Compound, Symmetry, System, Method, Result
V₂WB₆, R3̄m, -, PET-OMat-S (machine-learned potential), E_form -0.53 eV/atom
CsTlTiCl₅Br, Imm2, -, r2SCAN+SOC, orientationally averaged effective hole mass (harmonic average) 1.417 m_e
MgHgZnCdTe4, Cm, -2% biaxial strain in the (010) plane, HSE06, longest Cd–X distance (X = first-shell neighbor) 2.814 angstrom; strain perpendicular to the (010) plane 1.978 %
Ta₃NbMo₃Pt, Pmmm, -, HSE06, calculated electronic band gap 0.00 eV